Computed values

crystal & symmetry & theory & remark & result \\
\hline
Bi2Rh2NbY & Pmn2_1, No. 31 & r2SCAN & - & a-axis hole mass mh,a 0.33 mₑ; c-axis hole effective mass 0.65 mₑ; hole eff. mass (b direction) 16 mₑ \\
V3RbSb5 & P6/mmm, No. 191 & r²SCAN+rVV10 & - & net spin magnetisation including spin-orbit coupling 0.51 μB per formula unit \\
YTb2Li3Se6 & C2/m, No. 12 & r2SCAN & 4f levels left out & calculated band gap 1.94 eV \\
InAu2Pd2 & C2/m, No. 12 & r2SCAN & - & calculated band gap 0.00 eV \\
CsNbB2O6 & Pmn21 & r2SCAN & - & principal component of the electric field gradient at the cesium site 3.50 ×10²¹ V/m²; (Vxx − Vyy)/Vzz at the Cs site 0.75; absolute value of eQV_zz/h at the cesium nucleus 0.290 MHz; frequency of the uppermost Cs NQR line 0.058 MHz; principal component of the electric field gradient at the niobium site -1.29 ×10²¹ V/m²; (Vxx − Vyy)/Vzz at the Nb site 0.87 \\
Bi2Ba5O2 & C2/m, No. 12 & r²SCAN+rVV10 & - & average electron effective mass 0.95 mₑ \\
Ga5Zn2 & R-3m, No. 166 & r2SCAN & - & spectral reflectance R(λ) at 450 nm 81 %; spectral reflectance R(λ) at 550 nm 84 %; spectral reflectance R(λ) at 633 nm 87 %; spectral reflectance R(λ) at 650 nm 87 % \\
Mn3Cr3Se8 & R-3m & r2SCAN & - & mean atoms-in-molecules (AIM) basin volume for Mn 14.1 Å3; mean atoms-in-molecules (AIM) basin volume for Cr 10.9 Å3; mean atoms-in-molecules (AIM) basin volume for Se 28.9 Å3 \\
LaPdAl & Pnma & r2SCAN & - & D(EF) 0.30 per eV per atom \\
SnCuCe & P6_3/mmc, No. 194 & r2SCAN & - & volume dependence of the magnetic moment, ∂ln m/∂ln V 0.13; incompressibility K 66.3 GPa \\
Ba2Ni3CuSi2 & P3m1 & r2SCAN & - & Drude plasma energy ħΩ_p 4.83 eV; rms band velocity at the Fermi level 5.45 ×10⁵ m/s; electrical resistivity times electron MFP 12.9 ×10⁻¹⁶ Ω m²; plasma frequency along the direction where it is lowest 1.29 eV; maximum plasma frequency 5.84 eV; figure of merit ρλ along the optimal transport axis 8.96 ×10⁻¹⁶ Ω m² \\
BeRb2I4 & P2_1/m, No. 11 & r²SCAN+rVV10 & - & distance between the nearest beryllium and iodine atoms 2.41 angstrom; distance between the nearest rubidium and iodine atoms 3.56 angstrom \\